diffusion of the N self-interstitial along the (10-11) twin boundary in WC-type TaN; DFT (PBEsol) (remark: not checked against measurements); migration energy along [1-210]: 2.18 eV; migration energy along [10-1-2]: 2.92 eV; excess migration barrier over bulk for the easiest direction: -0.04 eV; migration barrier in the easiest direction minus the bulk's, plus the segregation energy: -3.99 eV
α-AlF3(01-12) carrying one AlF3 adspecies, added Al atom (originally bonded to 5 F) carrying 2 CH3CN, periodic surface cell, 1.92 nm² in area; r²SCAN+rVV10 (remark: a state may be metastable); Bader charge of the Al atom: 2.63 e; summed ligand Bader charge: 0.09 e; Δz of the Al atom (positive outward): 0.68 Å; shortest Al–surface bond length: 1.76 Å; number of bonds still linking the Al atom to the surface: 2
elementary step NH3(ads) + O(ads) → NH2(ads) + OH(ads) on tetragonal MoSi2(110) (Mo/Si termination); harmonic transition-state theory on r²SCAN+rVV10//rev-vdW-DF2 (remark: the same calculation in rev-vdW-DF2 missed its lab check on barriers); log10 of the forward reaction rate per site in s⁻¹ at unit coverages and 200 °C: 1.7; log10 of the forward reaction rate per site in s⁻¹ at unit coverages and 300 °C: 3.4; log10 of the forward reaction rate per site in s⁻¹ at unit coverages and 400 °C: 4.6; log10 of the site-normalized backward rate constant in s⁻¹ at unit coverages, 300 °C: 8.7
Ir(111) with no preadsorbed species, band of the rock of CH3 bonded to C (mixed with the twist of CH2 bonded to C and Ir; twist of CH2 bonded to C and Zn; the highest in wavenumber of 3 such; 2 modes per cell) at the reacting site after the step ZnEt2 → ZnEt* + Et*, computational cell 1.0 nm² in area; rev-vdW-DF2 (remark: such values missed their lab check in r2SCAN+rVV10; the product may have lower forms); intensity-weighted harmonic frequency ΣI_iω_i/ΣI_i: 1195 cm⁻¹
clean Al(111) surface after addition of 1.2 F/nm², recoil ejection of F from the surface, outermost F coordinated to 1 Al of the surface, one run after a 6.61 eV kick straight out along the normal, lateral cell area 0.83 nm², 0 K; r²SCAN molecular dynamics (remark: the fragment may still share charge with the slab where its flight was stopped); height gained by the fluorine atom after 6.83 fs: 0.54 Å; height gained by the fluorine atom after 14.77 fs: 1.07 Å; height gained by the fluorine atom after 22.49 fs: 1.51 Å; height gained by the fluorine atom after 33.21 fs: 2.04 Å; height gained by the fluorine atom after 45.52 fs: 2.58 Å; height gained by the fluorine atom after 56.68 fs: 3.03 Å
hexagonal lanthana (space group P-3m1), Si_{La} center, charge 0, spin 1/2, about Cs symmetry, nucleus: La with 7 O at 2.33 to 2.84 Å, 3.8 Å from the atom with the most spin; r²SCAN on HSE06 geometries (remark: this charge is never the stable one; probably depends on the cell's size); net unpaired spin inside the atomic Voronoi polyhedron: 0.112 electrons
F-terminated m-HfO2(-111) (18.3 F nm⁻²), Ta atom (bonded to 5 Cl, and to F of the surface) of intact adsorbed TaCl5, areal coverage of 0.76 per square nanometer; PBEsol ΔSCF on r²SCAN+rVV10 geometries (remark: its lab check passed, but had no case like this; the surface is metastable, as it has a lower form; partly dissociated, with a bond stretched by over 18%; its calibration, in a metal, may not carry over; a bond of the surface opens; less sure for a transition metal in a compound); Ta 4f7/2 core-level binding energy (CLBE, from the surface's pre-adsorption vacuum level, aligned to one measured peak): 33.64 eV
initially bare TiN(100), then modified (N replaced by 3 F: 2.8 per nm²), recoil ejection of F from the surface, kick along the outward normal to the F atom, which has 4 F-Ti bonds to the surface and lies 2.13 Å below the highest atom, 0.71 nm² cell at 0 K, one trajectory after a recoil of 7.93 eV; r²SCAN molecular dynamics (remark: the fragment may still share charge with the slab where its flight was stopped); ΔE_pot(t = 6.05 fs): 0.33 eV; ΔE_pot(t = 12.34 fs): 1.18 eV; ΔE_pot(t = 17.98 fs): 2.11 eV; ΔE_pot(t = 25.53 fs): 3.15 eV; ΔE_pot(t = 34.14 fs): 4.08 eV; ΔE_pot(t = 43.79 fs): 4.80 eV
adlayer of CO on the Al-terminated (10-11) surface of Ni2Al3, slab area 1.21 × 10⁻¹⁴ cm² per cell; RPBE//rev-vdW-DF2 (remark: not checked against measurements; the surface itself rearranges; a forced packing, past saturation); average E_ads at 14.1 adsorbates/nm², negative for exothermic adsorption: 0.01 eV
amorphous phase of In-Ga-Zn-O with 3:2:1 cation stoichiometry, O atom (bonded to 1 In, 1 Ga and 1 Zn; 3.67 Å from the defect) at interstitial H (charge -1; as H on metal; nearest metals Ga at 1.5 Å, In at 2.3 Å, Ga at 3.4 Å, Ga at 3.7 Å and Zn at 3.8 Å); HSE06 on r²SCAN geometries (remark: such values missed their lab check; a learned potential made the glass; usually not the lowest form at this charge; includes a lasting rearrangement of the glass); nuclear quadrupole coupling constant C_Q of ¹⁷O: 6.39 MHz
reaction of [Pt(OH)4(H2O)2] with C2H2O4 in water to give [Pt(C2O4)(OH)2(H2O)2] and 2 H2O, ligand, in any protonation state: oxalate; PBE0-D3(BJ)/SMD//B3LYP-D4 with 12 explicit outer waters (remark: not checked against measurements, and ωB97M-V/SMD's mean absolute error on binding constants is 2.5 log units); log10(Keq) at T = 25 °C: 8.5
gas-phase dissociative ionization e⁻ + CuCl(C2Me2) → CuCl + MeC≡CMe⁺ + 2 e⁻, C2Me2: 2-butyne; CCSD(T)//ωB97X-D3(BJ) (remark: not checked against measurements); thermodynamic threshold energy at 0 K: 11.47 eV
tungsten (space group Pm-3n), Si_{W} center, energetically preferred site among the inequivalent ones; RPBE on r²SCAN geometries (remark: not checked against measurements); dissolution energy of Si, referenced to bulk Si: 0.21 eV
H adatom on Ni/Si-terminated NiSi(111) with 1.7 CH2CHCH2 per nm² preadsorbed, slab area 1.16 × 10⁻¹⁴ cm² per cell; r²SCAN+rVV10//rev-vdW-DF2 (remark: the same calculation in rev-vdW-DF2 missed its lab check on clean surfaces); formation energy E_f with respect to gaseous H2: -0.72 eV; change in adsorption energy relative to the clean surface (positive = weaker binding): 0.02 eV
CdMg3Te4 (space group P-43m), C_{i} center, alloy with ordered site occupancies; DD-RSH-CAM (remark: a lower state may be missing; spin-orbit coupling matters here, and is left out; this method missed its lab check); (−/2−) level relative to the valence band maximum: 2.92 eV; (−/2−) level's depth below the conduction band minimum: 0.44 eV
H3O⁺-assisted Si–O cleavage by aqueous H3PO4 in Si(OH)3-OGe(OH)3 (a cluster model of oxidized SiGe), 3 additional explicit water molecules, 1 M preassociated etchant, associative pathway; ωB97M-V/SMD//B3LYP-D4 (remark: this method missed its lab check); Gibbs free energy of the reactant complex relative to the separated reactants at 25 °C: 24.8 kJ/mol; ΔG of the first intermediate (adduct) vs. separated reactants at 25 °C: 45.6 kJ/mol; Gibbs free energy of the second transition state (H transfer) relative to the separated reactants at 25 °C: 61.3 kJ/mol; ΔG(separated reactants → adduct Int2) at 25 °C: 58.0 kJ/mol; G_rel of the product complex (25 °C, reference: infinitely separated reactants): 25.7 kJ/mol